1. thulium tantalate [P2/c]: r²SCAN+rVV10 (remark: 4f moments left out) magnetic moment 0.0 μB per atom
2. Tm2GeS [R-3m]: r2SCAN volume 22 Å³ per atom